First-principles data

NaU₂Hf₄P₇ (C2/m), He at an interstitial site by r²SCAN -> Eb of one added He atom -1.84 eV, V(host + one He atom) − V(host) 8.7 Å^3, net cell magnetic moment change ΔM for one added He atom 0.22 Bohr magnetons
LaCuAsO (P4/nmm), interstitial He by r²SCAN (remark: in a cell of 16 atoms) -> Eb of one added He atom -1.37 eV, V(host + one He atom) − V(host) 8.3 Å^3
Ta₆Ir₂Pt₅Sn₇ (P1), He at an interstitial site by r²SCAN (remark: in a cell of 20 atoms) -> Eb of one added He atom -0.65 eV, V(host + one He atom) − V(host) 2.2 Å^3
Ba₄Sc₂Hf₂O₁₁ (I4/mmm), He at an interstitial site by r²SCAN -> Eb of one added He atom -0.30 eV, V(host + one He atom) − V(host) 1.2 Å^3, net cell magnetic moment change ΔM for one added He atom 0.00 Bohr magnetons